Calculated properties

Crystal & Symmetry & Method & Result \\
\hline
MgCu & R-3m & r2SCAN & electric field gradient (EFG) Vzz at copper nuclei -4.96 ×10²¹ V/m²; asymmetry parameter of the electric field gradient at Cu 0.76; abs(CQ) for Cu 26.4 MHz; highest zero-field quadrupole resonance frequency of the Cu nuclei 14.4 MHz \\
Li3NpN3 & Pm-3m & r2SCAN & electric field gradient (EFG) Vzz at lithium nuclei 0.44 ×10²¹ V/m²; asymmetry parameter of the electric field gradient at Li 0.00; abs(CQ) for Li 0.429 MHz; highest zero-field quadrupole resonance frequency of the Li nuclei 0.215 MHz; electric field gradient (EFG) Vzz at neptunium nuclei 0.00 ×10²¹ V/m²; electric field gradient (EFG) Vzz at nitrogen nuclei -0.44 ×10²¹ V/m² \\
Cu4Zn3Ga2 & R-3m & r2SCAN & electric field gradient (EFG) Vzz at gallium nuclei -5.74 ×10²¹ V/m²; asymmetry parameter of the electric field gradient at Ga 0.00; abs(CQ) for Ga 23.7 MHz; highest zero-field quadrupole resonance frequency of the Ga nuclei 11.9 MHz \\
YAg3Al2 & Cmmm & r2SCAN & electric field gradient (EFG) Vzz at yttrium nuclei 4.75 ×10²¹ V/m²; asymmetry parameter of the electric field gradient at Y 0.24; electric field gradient (EFG) Vzz at aluminum nuclei -0.45 ×10²¹ V/m²; asymmetry parameter of the electric field gradient at Al 0.81; abs(CQ) for Al 1.61 MHz; highest zero-field quadrupole resonance frequency of the Al nuclei 0.438 MHz \\